{"formula": "Cu₃La₂NiSi₄", "sg": "P4̄m2, No. 115", "case": "point defect Zn_Cu (site 1 of 3), on 1 of 9 sublattice sites", "xc": "HSE06", "DOS within ~0.4 eV of EF [states/eV per atom]": 0.268}
{"formula": "PdTe2", "sg": "Pnma", "case": "Br substituting for Te (site 2 of 2), 1 in 16", "xc": "r2SCAN", "DOS within ~0.4 eV of EF [states/eV per atom]": 0.464}